First-principles data

bare TiN(100) surface, Co atom (bonded to 4 C, and to N and Ti of the surface) of intact adsorbed CoCp(CO)2, surface concentration Γ = 0.86 nm⁻²; r2SCAN+rVV10 (remark: partly dissociated, with a bond stretched by over 18%); min. Co-C bond distance 1.73 angstrom; maximum bond distance r_max(Co–C) 2.25 angstrom; cobalt–nitrogen bond distance to the surface 1.93 angstrom; cobalt–titanium bond distance to the surface 2.69 angstrom; height above the topmost non-hydrogen atom of the adsorbate-free surface 1.8 angstrom
Ir(111), with a quarter layer of O in fcc hollows (2×2), Co atom (in C10H10Co2O4; bonded to 5 C and Co) of reacted dicobalt hexacarbonyl tert-butylacetylene (split into C10H10Co2O4 (on Ir), CO (on Ir and O) and CO2 (with O from the slab, with no bond to the surface)), coverage 0.98 per nm²; r2SCAN+rVV10 (remark: other products may be lower); min. Co-C bond distance 1.74 angstrom; maximum bond distance r_max(Co–C) 2.18 angstrom; interatomic distance between bonded Co atoms 2.47 angstrom; height above the topmost non-hydrogen atom of the adsorbate-free surface 1.1 angstrom